DFT results

Compound  Space group  Method  Result
Ce2VZnAs2O2  P-4m2  DFT (r2SCAN)  computed band-gap energy 0.0 eV
LaPdAl2  Cmcm  DFT (r2SCAN)  second-order elastic constant C11 111 GPa; second-order elastic constant C12 76.6 GPa; second-order elastic constant C13 57.0 GPa; second-order elastic constant C22 137 GPa; second-order elastic constant C23 65.9 GPa; second-order elastic constant C33 138 GPa
VCrP2  P-3m1  DFT (r2SCAN)  absorption cross section per unit volume of a small sphere in water from 400 to 700 nm 14 μm²/μm³; absorption cross section per unit volume of a small sphere in water from 700 to 1350 nm 4.8 μm²/μm³
Tl2PtBrCl3  Amm2  r2SCAN+rVV10 shifted to the HSE06 gap  computed onset energy in excess of the band gap Eg 2.20 eV; threshold energy for direct absorption of 10 per micrometer 5.05 eV; linear absorption coefficient (direct transitions, 589 nm) 0.00 per μm; maximum theoretical PV efficiency for a 0.5-micrometer-thick absorber (direct absorption only) 0.5 %
CuTiTaS4  Imma  DFT (r2SCAN)  occupied S 3p band center relative to the Fermi level -4.54 eV
Na2CuPd2O6  C2/m  r2SCAN+U  Cu quadrupolar coupling constant CQ (absolute value) 115 MHz; maximum copper nuclear quadrupole resonance (NQR) frequency 57.7 MHz
Sr2PdZnGa2  Ibam  DFT (r2SCAN)  ρ × λ (worst axis) 39.3 ×10⁻¹⁶ Ω m²
Zr2Ti3Ge4  P21/c  DFT (r2SCAN)  elastic shear modulus 93.2 GPa; E 229 GPa; ν 0.23; D_calc 6.67 g cm⁻³; bulk modulus 141 GPa; AU 0.06
AgZrTeO6  C2/c  DFT (r2SCAN)  B/G 2.16; vl 4.62 km s⁻¹; transverse acoustic velocity 2.47 km s⁻¹; average sound velocity 2.76 km s⁻¹; θ_Debye 346 K; amorphous limit of the lattice thermal conductivity 0.94 W m-1 K-1
Ce2PuN2Se2  C2/m  DFT (r2SCAN)  formation energy per atom -1.9 eV per atom
Li3NdEr2Se6  C2/m  DFT (r2SCAN)  valence-band separation Ev1 − Ev2 0.05 eV
Zr3SnS  Pnma  DFT (r2SCAN)  N(EF) 0.41 per eV per atom